DFT results

Heusler Fe<sub>2</sub>SiV, element: Fe | DFT-r2SCAN | ⁵⁷Fe IS range over all sites: 0.00 mm/s | ⁵⁷Fe quadrupole splitting: 0.01 mm/s